AlB3P2Sb2 (Cmm2), neutral phosphorus vacancy, 32-atom supercell, elemental reference states by PET-OMat-S (machine-learned potential) => formation enthalpy 0.54 eV
TiVC2 (P4/mmm), neutral Ti vacancy, 32-atom cell, from the pure elements by MACE-MPA-0 (machine-learned potential) => formation enthalpy 6.91 eV